hafnium oxide (Pca2<sub>1</sub>), substitutional Si on the Hf site adjacent to substitutional N on the O site, most stable configuration of each charge state
functional: hybrid DFT (HSE06)
remark: its two charges lie on unlike sites or axes; not checked against measurements
transition level above valence band (+1/-1): 2.32 eV
pressure coefficient of the transition level's height above the valence band (+1/-1): 5 meV/GPa
pressure coefficient of the transition level's depth below the conduction band (+1/-1): 4 meV/GPa

h-BN (P63/mmc), In on B's site
functional: hybrid DFT (HSE06)
remark: the host's gap may be too narrow
transition level above valence band (+1/0): 0.56 eV
transition level below conduction band (+1/0): 4.95 eV
transition level above valence band (0/-2): 4.08 eV
transition level below conduction band (0/-2): 1.44 eV

diamond cubic silicon (Fd-3m), Zn substitutional, total magnetization (μB): 2 for q = 0, 1 for q = -1
functional: HISS
remark: the spin is unsure; this method missed its lab check
transition level above valence band (0/-1): 0.43 eV
transition level below conduction band (0/-1): 0.99 eV
observed: Si (Fd-3m): defect level above the valence band 0.31 eV (for Zn, first acceptor state), defect level below the conduction band 0.55 eV (for Zn, acceptor)

zincblende zinc telluride, substitutional Si on the Zn site
functional: r2SCAN+rVV10 with HSE06 band edges
remark: a charge may not be stable; spin-orbit coupling matters here, and is left out
transition level above valence band (0/-2): 2.21 eV
transition level below conduction band (0/-2): 0.11 eV

α-alumina, interstitial Rh atom, total magnetic moment 0 μB for q = +3 and 1 μB for q = +2, metastable configuration at q = +2
functional: DFT (r2SCAN)
remark: this method missed its lab check
transition level above valence band (+3/+2): 2.97 eV
transition level below conduction band (+3/+2): 4.18 eV

IGZO (P2/m), oxygen divacancy, ordered cation sublattice, most stable configuration taken separately for each charge state
functional: DD-r2SCAN
remark: its two charges lie on unlike sites or axes; not checked against measurements
transition level above valence band (+2/0): 3.44 eV
pressure coefficient of the transition level's height above the valence band (+2/0): -52 meV/GPa
pressure coefficient of the transition level's depth below the conduction band (+2/0): 75 meV/GPa

NH on P's site in free-standing monolayer phosphorene
functional: hybrid DFT (HSE06)
remark: a charge is only barely stable; such values missed their lab check
transition level above valence band (+1/0): 0.02 eV
transition level below conduction band (+1/0): 1.57 eV
transition level relative to the vacuum level (+1/0): -5.43 eV

NO_Se defect in free-standing single-layer 2H-WSe<sub>2</sub>
functional: r2SCAN+rVV10 + spin-orbit coupling
remark: such values missed their lab check
transition level above valence band (+1/0): -0.37 eV
transition level below conduction band (+1/0): 1.78 eV
transition level relative to the vacuum level (+1/0): -5.46 eV
transition level above valence band (0/-1): 0.76 eV
transition level below conduction band (0/-1): 0.65 eV
transition level relative to the vacuum level (0/-1): -4.33 eV

B4C (Cm), H on C's site, on the 2a site with 4 B neighbours at a mean 1.56 Å
functional: G0W0@r2SCAN + r2SCAN relaxation energies
remark: the host's gap may be too narrow; not converged with the cell's size; not checked against measurements
transition level above valence band (+1/0): 0.48 eV
transition level above valence band (0/-1): 1.00 eV

zirconia (Pca2<sub>1</sub>), interstitial C atom
functional: G0W0@r2SCAN + r2SCAN relaxation energies
remark: a lower state may be missing; the host's gap may be too narrow; not converged with the cell's size; not checked against measurements
transition level above valence band (+4/+2): 2.67 eV
transition level above valence band (+2/0): 3.33 eV
transition level above valence band (0/-1): 3.51 eV
transition level above valence band (-1/-2): 3.72 eV

N_ad on free-standing ML 2H-MoTe<sub>2</sub>
functional: hybrid DFT (HSE06)
remark: the same atoms are lower as another defect; such values missed their lab check
transition level above valence band (+2/+1): -0.26 eV
transition level below conduction band (+2/+1): 1.83 eV
transition level relative to the vacuum level (+2/+1): -5.48 eV
transition level above valence band (+1/0): 0.57 eV
transition level below conduction band (+1/0): 1.00 eV
transition level relative to the vacuum level (+1/0): -4.64 eV

vacancy of S in free-standing monolayer MoS2 (2H) under 2% biaxial compression
functional: dielectric-dependent range-separated hybrid r2SCAN
remark: a charge is only barely stable; such values missed their lab check
transition level above valence band (+1/0): 0.01 eV
transition level below conduction band (+1/0): 3.00 eV
transition level relative to the vacuum level (+1/0): -6.56 eV

Rh_Mo defect in a free-standing 2H-MoSe<sub>2</sub> monolayer
functional: dielectric-dependent range-separated hybrid r2SCAN
remark: a charge is only barely stable; such values missed their lab check
transition level above valence band (+2/+1): 0.08 eV
transition level below conduction band (+2/+1): 2.35 eV
transition level relative to the vacuum level (+2/+1): -5.90 eV

N_O in free-standing monolayer BiOCl
functional: dielectric-dependent range-separated hybrid r2SCAN
remark: one charge is never the lowest in HSE06 (negative U); such values missed their lab check
transition level above valence band (0/-1): 1.37 eV
transition level below conduction band (0/-1): 3.56 eV
transition level relative to the vacuum level (0/-1): -7.44 eV

wurtzite gallium nitride, interstitial W atom, most stable configuration of each charge state
functional: DFT (r2SCAN)
remark: not checked against measurements
transition level above valence band (+4/+3): 0.34 eV
pressure coefficient of the transition level's height above the valence band (+4/+3): -10 meV/GPa
pressure coefficient of the transition level's depth below the conduction band (+4/+3): 46 meV/GPa

4H-silicon carbide (P6<sub>3</sub>mc), substitutional Sr on the C site, Wyckoff 2a site, 4-fold coordinated by Si, mean neighbour distance 1.89 Å
functional: G0W0@r2SCAN + r2SCAN relaxation energies
remark: a lower state may be missing; the host's gap may be too narrow; not converged with the cell's size; not checked against measurements
transition level above valence band (+2/+1): 2.05 eV

zinc-blende AlP (F-43m), C on P's site
functional: DD-RSH-CAM + a hydrogenic model with r2SCAN's band mass
remark: this method missed its lab check
transition level above valence band (0/-1): 0.14 eV
transition level below conduction band (0/-1): 2.35 eV

interstitial Te inside the layer in free-standing monolayer GaTe
functional: rev-vdW-DF2
remark: the same atoms are lower as another defect; one charge is never the lowest in HSE06 (negative U); such values missed their lab check
transition level above valence band (0/-1): 1.98 eV
transition level below conduction band (0/-1): -0.53 eV
transition level relative to the vacuum level (0/-1): -3.52 eV
transition level above valence band (-1/-2): 1.64 eV
transition level below conduction band (-1/-2): -0.19 eV
transition level relative to the vacuum level (-1/-2): -3.85 eV

additional Ru atom in F-doped silica glass (SiOF) with 7% F, energetically preferred site of each cell, arithmetic mean over cells
functional: r2SCAN+rVV10 on r2SCAN geometries
remark: not checked against measurements; the glass is a bond-switching model; inside a band
transition level above valence band (+3/+2): -1.17 eV

2H-tungsten disulfide, substitutional F on the S site
functional: r2SCAN+rVV10 with HSE06 band edges
remark: this method missed its lab check
transition level above valence band (+1/0): 0.78 eV
transition level below conduction band (+1/0): 0.80 eV
transition level above valence band (0/-1): 1.34 eV
transition level below conduction band (0/-1): 0.24 eV

interstitial oxygen in amorphous indium gallium zinc oxide (In:Ga:Zn = 1:2:1), at a site where it rests at charge 0 as a peroxide ion, with O bonded to Ga at 1.91 Å, Zn at 1.94 Å, and O bonded to Ga at 1.87 Å
functional: hybrid DFT (HSE06)
remark: a learned potential made the glass; not checked against measurements, and a related check on crystals missed; one site in one model
transition level above valence band (0/-2): 1.66 eV

In_Se in free-standing monolayer InSe
functional: rev-vdW-DF2
remark: the same atoms are lower as another defect; such values missed their lab check
transition level above valence band (+2/+1): -0.33 eV
transition level below conduction band (+2/+1): 1.79 eV
transition level relative to the vacuum level (+2/+1): -6.49 eV
transition level above valence band (+1/0): 0.03 eV
transition level below conduction band (+1/0): 1.44 eV
transition level relative to the vacuum level (+1/0): -6.13 eV

Ni_Se in free-standing monolayer 1T-PtSe<sub>2</sub>
functional: rev-vdW-DF2
remark: such values missed their lab check
transition level above valence band (+1/0): -0.26 eV
transition level below conduction band (+1/0): 1.57 eV
transition level relative to the vacuum level (+1/0): -6.13 eV
transition level above valence band (0/-1): 1.60 eV
transition level below conduction band (0/-1): -0.30 eV
transition level relative to the vacuum level (0/-1): -4.26 eV

C_Se in free-standing monolayer 1T-HfSe<sub>2</sub>
functional: r2SCAN+rVV10 + spin-orbit coupling
remark: depends on the cell's size; a carrier spreads over the cell; such values missed their lab check
transition level above valence band (+1/0): -0.83 eV
transition level below conduction band (+1/0): 1.61 eV
transition level relative to the vacuum level (+1/0): -6.54 eV
transition level above valence band (0/-2): 0.33 eV
transition level below conduction band (0/-2): 0.45 eV
transition level relative to the vacuum level (0/-2): -5.39 eV

C-type dysprosium oxide, substitutional C on the Dy site, substitutional on Wyckoff letter d (multiplicity 24), surrounded by 6 oxygen atoms averaging 2.28 Å away
functional: G0W0@r2SCAN + r2SCAN relaxation energies
remark: a charge may not be stable; the host's gap may be too narrow; a doubtful quasiparticle; not converged with the cell's size; not checked against measurements; 4f levels left out
transition level above valence band (-1/-2): 5.52 eV

Al7BN8 (Cm), interstitial As, an ordered alloy
functional: G0W0@r2SCAN + r2SCAN relaxation energies
remark: a lower state may be missing; an unsure finite-size correction; the host's gap may be too narrow; not converged with the cell's size; not checked against measurements
transition level above valence band (+3/+2): 2.45 eV

O at an interstitial site in amorphous In-Ga oxide (In:Ga = 3:1 at. ratio), site mean
functional: hybrid DFT (HSE06)
remark: a learned potential made the glass; not checked against measurements, and a related check on crystals missed
transition level above valence band (0/-2): 1.67 eV

alpha-Ga2O3 (R-3c), interstitial Na
functional: DD-RSH-CAM + a hydrogenic model with r2SCAN's band mass
remark: a lower state may be missing; the host's gap may be too wide; this method missed its lab check
transition level above valence band (+1/0): 5.87 eV
transition level below conduction band (+1/0): 0.02 eV

MgO (Fm-3m), Sb on Mg's site
functional: r2SCAN with HSE06 band edges
remark: a charge may not be stable; the host's gap may be too narrow
transition level above valence band (+1/0): 5.98 eV
transition level below conduction band (+1/0): 0.55 eV
transition level above valence band (0/-1): 6.16 eV
transition level below conduction band (0/-1): 0.38 eV

rhombohedral bismuth telluride (R-3m), interstitial C atom
functional: r2SCAN+rVV10 with HSE06 band edges
remark: a lower state may be missing; spin-orbit coupling matters here, and is left out; a charge may not be stable; this method missed its lab check
transition level above valence band (+4/+3): 0.12 eV
transition level below conduction band (+4/+3): 0.73 eV
transition level above valence band (+3/+2): 0.15 eV
transition level below conduction band (+3/+2): 0.69 eV

quartz-type germanium dioxide, interstitial Ta atom
functional: G0W0@r2SCAN + r2SCAN relaxation energies
remark: a lower state may be missing; spin-orbit coupling matters here, and is left out; less sure for a partly filled d or f shell; an unsure finite-size correction; the host's gap may be too narrow; the guest may have taken a host atom's site; not converged with the cell's size; not checked against measurements
transition level above valence band (+3/+1): 3.63 eV

HZO (P-1), substitutional Cu on the Hf site, ordered phase of the alloy
functional: G0W0@r2SCAN + r2SCAN relaxation energies
remark: less sure for a partly filled d or f shell; the carriers may be the host's own; a charge may not be stable; the host's gap may be too narrow; not converged with the cell's size; not checked against measurements
transition level above valence band (+3/+1): 0.14 eV